Simulation summary

## *Ru(PF3)4 → *Ru(PF3)3 + *PF3 on the Al-terminated (100) facet of RuAl
harmonic transition-state theory on RPBE//rev-vdW-DF2 results
log10 of the rate constant of the forward reaction in s⁻¹ at 200 °C: 1.5
log10 of the rate constant of the forward reaction in s⁻¹ at 300 °C: 3.6
log10 of the rate constant of the forward reaction in s⁻¹ at 400 °C: 5.0

## surface reaction Mo(HCl)(NH2)Cl3(ads) → Mo(NH2)Cl3(ads) + HCl(ads) on Mo/N-terminated β-Mo2N(001)
harmonic transition-state theory on optB88-vdW//rev-vdW-DF2 results
remark: the same calculation in rev-vdW-DF2 missed its lab check on barriers
log10 of the rate constant of the forward reaction in s⁻¹ at 200 °C: 10.7
log10 of the rate constant of the forward reaction in s⁻¹ at 300 °C: 11.1
log10 of the rate constant of the forward reaction in s⁻¹ at 400 °C: 11.3
log10(k_rev/s⁻¹) at 300 °C, per site at unit coverages: 9.9

## reaction Ti(N(CH3)2)N* → TiN* + N(CH3)2* on N/Ti-terminated TiN(100)
harmonic transition-state theory on r2SCAN+rVV10//rev-vdW-DF2 results
remark: the same calculation in rev-vdW-DF2 missed its lab check on barriers
log10 of the rate constant of the forward reaction in s⁻¹ at 200 °C: -8.4
log10 of the rate constant of the forward reaction in s⁻¹ at 300 °C: -4.7
log10 of the rate constant of the forward reaction in s⁻¹ at 400 °C: -2.1
log10(k_rev/s⁻¹) at 300 °C, per site at unit coverages: 6.2

## CCHCHCHC* → CHCHC* + CHC* on the Al-terminated γ-TiAl (110) surface
harmonic transition-state theory on optB88-vdW//rev-vdW-DF2 results
remark: the same calculation in rev-vdW-DF2 missed its lab check on barriers; a much lower path may exist
log10 of the rate constant of the forward reaction in s⁻¹ at 200 °C: -2.6
log10 of the rate constant of the forward reaction in s⁻¹ at 300 °C: 0.0
log10 of the rate constant of the forward reaction in s⁻¹ at 400 °C: 1.8
log10(k_rev/s⁻¹) at 300 °C, per site at unit coverages: 4.1